Simulation summary

The initial uptake of Mo(CO)6 after the inhibitor benzenethiol (100 Pa; a layer with a one-molecule gap in each cell wherever it stays) on bare W(110) versus amorphous Si3N4 with 4.3 NH2 and 4.3 NH per nm² (precursor at 10 Pa) was studied in transition-state theory on r2SCAN+rVV10 (no better than guessing on published processes) (remark: this method missed its lab check on sticking probabilities; first steps on ideal surfaces, not a film's selectivity; one patch of a glass that a learned potential made; the slab has a lower form; this approach missed its lab check on selectivity; uptake on W(110) may be too high), where its log10 of the uptake rate on W(110) over that on Si3N4 (150 °C) equals 11.8, its log10 of the uptake rate on W(110) over that on Si3N4 (250 °C) equals 10.3 and its log10 of the uptake rate on W(110) over that on Si3N4 (350 °C) equals 9.3.